Formula; Space group; Case; Theory; Remark; Result
Nb3Au; P4/nmm; lattice parameters set to Nb3Cu values; DFT-r2SCAN; -; D(E) averaged from about 0.2 eV below to about 0.2 eV above EF 0.775 states/eV per atom
elemental chromium; Im-3m; under biaxial strain of +1% in the (001) plane, other dimensions fixed; DFT-r2SCAN; doubtful: two programs disagree under PBEsol; elastic strain energy 4.744 meV atom⁻¹